Computed values

r²SCAN+rVV10 predicts that one He atom in amorphous GeSe (at one cell's bottleneck, in a ring of 11 Ge and 5 Se atoms, centred 2.15 Å from the nearest atom of the undisturbed glass, closest contact He to Se 2.54 Å) (remark: a learned potential made the glass) has a jump length across the barrier of 4.6 Å, a max net atomic shift over the hop (glass atoms only) of 0.3 Å, a migration energy Em for that individual jump from its shallower side, computed with coarser settings of 0.34 eV and an activation energy for that single hop out of the deeper well (coarser computational settings) of 0.58 eV. DD-PBE0 on HSE06 geometries predicts that the Be–Ti complex (Be_Ga–Ti_Ga) in β-Ga2O3 (charge +1, spin 1/2, on the Ga site with 4 O at a mean 1.84 Å and the Ga site with 6 O at a mean 2.00 Å, about Cs symmetry, nucleus: Ga with 6 O at 1.91 to 2.10 Å, 2.1 Å from the atom with the most spin, mean of 2 alike) has a ⁶⁹Ga quadrupole coupling constant of 20.9 MHz and a local spin population from Voronoi analysis of -0.006 electrons.